The (110) facet of YLaCa2 (space group P4mm, no. 99) (film 10.5 angstroms in thickness) was studied in HSE12s+SOC (remark: doubtful: it includes the strain energy of another functional's geometry), where its γ_surf equals 0.6 J/m².
Within DFT-r2SCAN, the (11-20) surface of Ga4NP3 (space group P3m1) (3.7 Å film) is found to have a γ_surf of 0.4 J/m².
The (110) facet of dicobalt carbide (space group Pnnm, no. 58) (film 9.1 angstroms in thickness) was studied in SevenNet-0 (machine-learned potential), where its γ_surf equals 1.6 J/m².
Within PET-OMat-S (machine-learned potential), the (010) surface of CoAu5In4 (space group Cm) (8.8 Å film) is found to have a γ_surf of 0.7 J/m².
The (100) surface of NiAgCu2 (space group I4/mmm) (5.6 Å film) was studied in DFT-r2SCAN, where its γ_surf equals 1.7 J/m².
Within DFT-r2SCAN, the (010) facet of ZnFe5 (space group Cmmm, no. 65) (film 5.9 angstroms in thickness) (remark: doubtful: it includes the strain energy of another functional's geometry) is found to have a γ_surf of 2.7 J/m².
The (101) surface of Nb2Co (space group I4/mcm) (9.6 Å film) was studied in DFT-PBEsol, where its γ_surf equals 2.9 J/m².
The (101) facet of AgNi2La2 (space group P4/mbm, no. 127) (film 10.1 angstroms in thickness) was studied in DFT-PBEsol, where its γ_surf equals 1.2 J/m².